Calculated properties

compound & symmetry & system & theory & result \\
\hline
GaAlAsSb & P3m1 & at 1 GPa & HSE06@PBE & computed band gap 0.9 eV \\
niobium tungsten selenide (NbW$_3$Se$_8$) & Imm2 & +3% shear strain between [001] and [010] & GFN1-xTB (tight binding) & electronic DOS in a window of about ±0.4 eV centered on the Fermi energy 0.358 states/eV per atom \\